Simulation summary

## RuAl [Pm-3m], La migration by the vacancy mechanism, starting from La on Ru's site and a vacancy of Ru, whose lowest pair has La moved to Al's site
r2SCAN results
Bader charge of La (at the transition state): 0.79 e
magnetic moment of La (at the transition state): 0 μB
relaxation volume (at the transition state): 21.1 Å³
shortest La-Al distance (at the transition state): 2.83 Å
shortest La-Ru distance (at the transition state): 2.84 Å

## added La atom in a-Zr2Al2O7, charge state +3, averaged over cells
r2SCAN results
remark: a learned potential made the glass
Bader charge of La (at the start of migration): 2.20 e
net spin moment (at the start of migration): 0.0 μB
distance from La to its nearest atom (at the start of migration): 2.33 Å
strain energy of the glass (at the start of migration): 4.56 eV

## added La atom in a-Nb2O5, charge state +3, averaged over cells
r2SCAN results
remark: a learned potential made the glass
Bader charge of La (at the transition state of migration): 2.23 e
net spin moment (at the transition state of migration): 0.0 μB
distance from La to its nearest atom (at the transition state of migration): 2.29 Å
strain energy of the glass (at the transition state of migration): 4.80 eV

## an extra La atom in amorphous Ni60Nb40, relaxed from the largest voids, mean over sites
r2SCAN results
remark: a learned potential made the glass
Bader charge of La (at rest): 0.95 e
Bader volume of La (at rest): 18.7 Å³
magnetic moment of La (at rest): 0 μB
distance from La to its nearest atom (at rest): 2.52 Å

## interstitial La in densified vitreous SiO2, q = +3, ensemble mean over amorphous models, lowest-energy site in each
r2SCAN results
remark: the glass is a bond-switching model
Bader charge of La: 2.28 e
net spin moment: 0.0 μB

## A-La2O3, (Hf_La + O_i) complex, charge state -1
r2SCAN results
Bader charge of La (mean over 2 atoms 4.4 Å from the defect's centre): 2.08 e
Bader charge of La (one atom 4.5 Å from the defect's centre): 2.09 e
Bader charge of La (mean over 3 atoms 5.2 Å from the defect's centre): 2.08 e
Bader charge of La (one atom 5.6 Å from the defect's centre): 2.06 e